DFT results

Compound	Symmetry	Case	Method	Remark	Result
Mg5Au4Ge	P4/mmm, #123	-	PBEsol	doubtful	density of states within about 0.4 eV of the Fermi energy 0.271 states/eV per atom
Cu2Al	P-3m1, #164	-	r²SCAN	-	mean atomic volume 12.3 A^3/atom
Ba2PdCuN	P4/mmm, #123	As on the N site, sublattice concentration 1/6	SCAN+rVV10	doubtful: it includes the strain energy of another functional's geometry	ΔE_sub 0.65 eV
InGaB2As2P2	P1	-	HSE06	doubtful: it includes the strain energy of another functional's geometry	E_mix (ref. InGaB2As4 and InGaB2P4, both Cm) 13.19 meV atom⁻¹